DFT results

MACE-MPA-0 (machine-learned potential) predicts that Fe₇SnAl₄ in P-3m1 has a heat of formation of -0.2 eV atom⁻¹.
PET-OMat-S (machine-learned potential) predicts that BiGe₆As in R3m has a heat of formation of 0.3 eV atom⁻¹.
MACE-MPA-0 (machine-learned potential) predicts that Ti2CrMo in P4/mmm has a heat of formation of 0.0 eV atom⁻¹.
PBEsol gives Ti₂ZnN in Cmcm a heat of formation of -1.2 eV atom⁻¹.
LDA gives NiCo₂Al₃ in I4/mmm (remark: doubtful) a heat of formation of -0.7 eV atom⁻¹.
SOGGA predicts that Pb4SbAsBr2 in I-4m2 has a heat of formation of -0.3 eV atom⁻¹.
PBEsol predicts that Au₆In₂Ag in C2/m has a heat of formation of -0.1 eV atom⁻¹.
r²SCAN gives CsRb₂IrO₄ in I-4m2 a heat of formation of -1.4 eV atom⁻¹.
PBEsol predicts that Ba2CaTaS6 in C2/m has a heat of formation of -1.6 eV atom⁻¹.
PBEsol predicts that LaYAl₂O₆ in Pmma (Pmma order with 67% unlike pairs) has a heat of formation of -3.4 eV atom⁻¹.
optB88-vdW gives Ti5Au in P4/mmm (remark: doubtful: it includes the strain energy of another functional's geometry) a heat of formation of -0.1 eV atom⁻¹.
SevenNet-0 (machine-learned potential) predicts that C₇Si in P-4m2 has a heat of formation of 0.2 eV atom⁻¹.
AM05 gives BaSrScHfO₆ in F-43m (remark: doubtful: it includes the strain energy of another functional's geometry) a heat of formation of -3.3 eV atom⁻¹.
PBEsol+D3(BJ) gives SrCu in Pm-3m a heat of formation of 0.1 eV atom⁻¹.
LDA gives InTlCl₆ in R-3 (remark: doubtful: it includes the strain energy of another functional's geometry) a heat of formation of -1.0 eV atom⁻¹.
PET-OMat-S (machine-learned potential) gives Na2ScSbS4 in P2/m a heat of formation of -1.2 eV atom⁻¹.
r2SCAN+rVV10 predicts that K3BiAs6Se12 in P-3 (remark: doubtful: it includes the strain energy of another functional's geometry) has a heat of formation of -0.5 eV atom⁻¹.
PET-OMat-S (machine-learned potential) gives TaWMoCo₅ in Amm2 a heat of formation of 0.0 eV atom⁻¹.
r²SCAN predicts that Mn₂IrNi₃Ga₂ in P-4m2 has a heat of formation of -0.4 eV atom⁻¹.
rVV10 predicts that SnCl3F3Si in C2/m has a heat of formation of -1.7 eV atom⁻¹.
PET-MAD-S 1.6 (machine-learned potential) gives MgAl₂Nb₆C₃ in Cm (Cm order with 33% unlike pairs) a heat of formation of -0.5 eV atom⁻¹.
revTPSS predicts that YAg₂Al₂ in I4/mmm has a heat of formation of -0.3 eV atom⁻¹.
r²SCAN predicts that ordered Zn₀.₅Cd₀.₅S₀.₇₅Se₀.₂₅ in P4/mmm has a heat of formation of -0.6 eV atom⁻¹.
SCAN gives NiAgAl2 in Fm-3m a heat of formation of -0.4 eV atom⁻¹.
PBEsol predicts that ScGa₃Al₃Sb₇ in R3m has a heat of formation of -0.1 eV atom⁻¹.
PET-OMat-S (machine-learned potential) gives Ba₆FeCoC₈ in P-1 a heat of formation of 0.0 eV atom⁻¹.
PET-OMat-S (machine-learned potential) predicts that MgCr3VSe8 in R3m has a heat of formation of -0.6 eV atom⁻¹.
PBEsol predicts that Ga₆P₂AsSb₃ in P3m1 has a heat of formation of -0.2 eV atom⁻¹.
r2SCAN+D3(BJ) predicts that Au2GeO3 in P21/m (remark: doubtful: it includes the strain energy of another functional's geometry) has a heat of formation of -0.7 eV atom⁻¹.
mBEEF gives MgPb₂Sn₂Se₅ in R3m (remark: doubtful: it includes the strain energy of another functional's geometry) a heat of formation of -0.6 eV atom⁻¹.
r²SCAN gives CuNb₂Sb₃ in P-4m2 a heat of formation of -0.2 eV atom⁻¹.
MACE-MPA-0 (machine-learned potential) gives Cu2AuSn in P4/mmm a heat of formation of 0.0 eV atom⁻¹.